* BeZn2Se2Te (space group P3m1): GGA-PBEsol mean atomic volume 22.3 Å³/atom
* PtCo7 (space group P-6m2): GGA-PBEsol mean atomic volume 11.1 Å³/atom
* RbNaPb2P2 (space group P3m1): PET-OMat-S (machine-learned potential) incompressibility 21 GPa
* CuMnO2 (space group P-1), biaxial ε∥ = +2%, (001) plane: GGA-PBEsol (remark: doubtful) hole effective mass (harmonic mean over directions) 2.711 m0